First-principles data

Formula  Symmetry  System  Functional  Remark  Result
Cr2CoB2  P4/mbm  (101) surface, 9.1 Å film  r2SCAN+rVV10  -  mean density of states in a window of roughly ±0.2 eV centred on EF 0.536 states/eV per atom; spin polarisation of the electronic states near the Fermi level 47.26 %; largest atomic spin magnetic moment 3.083 μB
Ti3WCo2  P4/mmm, #123  -  HSE06  -  mean density of states in a window of roughly ±0.2 eV centred on EF 0.589 states/eV per atom
TaAu4  I4/mmm  (110) surface, 8.2 Å film  MS0  -  mean density of states in a window of roughly ±0.2 eV centred on EF 0.600 states/eV per atom
ScPdNiGa (110) surface  F-43m, #216  8.7 Å thick  r2SCAN  -  mean density of states in a window of roughly ±0.2 eV centred on EF 0.562 states/eV per atom
Y3PtAl3Si2 (10-10) surface  P-62m, #189  17.8 Å thick  HSE12  -  mean density of states in a window of roughly ±0.2 eV centred on EF 0.219 states/eV per atom
MgZr2N (11-20) surface  R3m, #160  8.2 Å thick  r2SCAN+rVV10  -  mean density of states in a window of roughly ±0.2 eV centred on EF 0.747 states/eV per atom
RuCo3Ni3  R3m, #160  -  r2SCAN  -  mean density of states in a window of roughly ±0.2 eV centred on EF 1.123 states/eV per atom; spin polarisation of the electronic states near the Fermi level -54.83 %; largest atomic spin magnetic moment 1.999 μB
Ta2MoCrN4 (11-20) surface  P-6m2, #187  7.1 Å thick  HSE06  -  mean density of states in a window of roughly ±0.2 eV centred on EF 0.343 states/eV per atom
ZrTiMo2C4  C2/m  -  r2SCAN  -  mean density of states in a window of roughly ±0.2 eV centred on EF 0.314 states/eV per atom
Y3Cu2Zn4  -  (001) surface slab, around 8 Å in thickness, indices relative to the ordered structure's axes, outermost Y exchanged for Lu  r2SCAN  -  mean density of states in a window of roughly ±0.2 eV centred on EF 0.865 states/eV per atom
MnCoNi2 (100) surface  I4/mmm, #139  6.9 Å thick  LDA  -  mean density of states in a window of roughly ±0.2 eV centred on EF 1.558 states/eV per atom; spin polarisation of the electronic states near the Fermi level -7.44 %; largest atomic spin magnetic moment 3.655 μB
RhPdBi4  P4/mmm, #123  -  PBEsol  -  mean density of states in a window of roughly ±0.2 eV centred on EF 0.427 states/eV per atom; G_VRH 27.07 GPa; E_VRH 74.00 GPa; c11 126.4 GPa; c12 85.51 GPa; c13 66.49 GPa
Sc2TiB6 (10-10) surface  P6/mmm, #191  13.9 Å thick  PBEsol  -  mean density of states in a window of roughly ±0.2 eV centred on EF 0.320 states/eV per atom
BaNi2Ge  R-3m  (11-20) surface, 4.1 Å film  r2SCAN  doubtful  mean density of states in a window of roughly ±0.2 eV centred on EF 0.444 states/eV per atom
Zr2AgAl2 (100) surface  P4/mbm, #127  6.6 Å thick  HSE06  -  mean density of states in a window of roughly ±0.2 eV centred on EF 0.819 states/eV per atom
FeCo2Ni2  R-3m  -  PBEsol  -  mean density of states in a window of roughly ±0.2 eV centred on EF 0.892 states/eV per atom; spin polarisation of the electronic states near the Fermi level -56.03 %; largest atomic spin magnetic moment 2.381 μB
FeCr2Se4 (010) surface  C2/m, #12  5.4 Å thick  PBEsol  doubtful  mean density of states in a window of roughly ±0.2 eV centred on EF 0.562 states/eV per atom; spin polarisation of the electronic states near the Fermi level -21.46 %; largest atomic spin magnetic moment 2.409 μB
La3Y2  R-3m, #166  -  PBEsol  -  mean density of states in a window of roughly ±0.2 eV centred on EF 1.540 states/eV per atom; G_VRH 19.61 GPa; E_VRH 49.08 GPa; c11 65.15 GPa; c12 20.33 GPa; c13 13.75 GPa
dititanium nitride (10-11) surface  P-31m, #162  12.9 Å thick  PBEsol  -  mean density of states in a window of roughly ±0.2 eV centred on EF 0.917 states/eV per atom
AuBi2Sb  R-3m  (10-10) surface, 7.4 Å film  HISS  -  mean density of states in a window of roughly ±0.2 eV centred on EF 0.217 states/eV per atom
Rh3PtAl4 (110) surface  P4/mmm, #123  8.3 Å thick  r2SCAN  -  mean density of states in a window of roughly ±0.2 eV centred on EF 0.392 states/eV per atom
Y2Pd2In  P4/mbm, #127  -  optB86b-vdW  doubtful  mean density of states in a window of roughly ±0.2 eV centred on EF 0.494 states/eV per atom
Hf2AlB6  P6/mmm  (10-10) surface, 18.5 Å film  r2SCAN  -  mean density of states in a window of roughly ±0.2 eV centred on EF 0.233 states/eV per atom
CrB4  Pnnm  (001) surface, 8.5 Å film  r2SCAN+rVV10  -  mean density of states in a window of roughly ±0.2 eV centred on EF 0.208 states/eV per atom; spin polarisation of the electronic states near the Fermi level -24.89 %; largest atomic spin magnetic moment 1.087 μB
RuPtAl4 (11-20) surface  R-3m, #166  8.3 Å thick  AM05  -  mean density of states in a window of roughly ±0.2 eV centred on EF 0.401 states/eV per atom
Zr2NbAg (110) surface  P4/mmm, #123  9.6 Å thick  r2SCAN+D3(BJ)  doubtful  mean density of states in a window of roughly ±0.2 eV centred on EF 1.141 states/eV per atom
ScAgGe (10-10) surface  P-62m, #189  13.8 Å thick  r2SCAN  -  mean density of states in a window of roughly ±0.2 eV centred on EF 0.380 states/eV per atom
Mg3Sc4Cu (110) surface  P4/mmm, #123  9.2 Å thick  r2SCAN  doubtful  mean density of states in a window of roughly ±0.2 eV centred on EF 1.185 states/eV per atom
HoAu2 (100) surface  I4/mmm, #139  3.7 Å thick  r2SCAN  doubtful  mean density of states in a window of roughly ±0.2 eV centred on EF 1.233 states/eV per atom
CaNi4Sb2 (100) surface  I4/mcm, #140  7.6 Å thick  LDA  -  mean density of states in a window of roughly ±0.2 eV centred on EF 0.817 states/eV per atom
CuGe2As3 (010) surface  Imm2, #44  17.7 Å thick  r2SCAN+SOC  -  mean density of states in a window of roughly ±0.2 eV centred on EF 0.161 states/eV per atom
V5Cr (10-10) surface  P63/mmc, #194  4.3 Å thick  r2SCAN+rVV10  -  mean density of states in a window of roughly ±0.2 eV centred on EF 1.494 states/eV per atom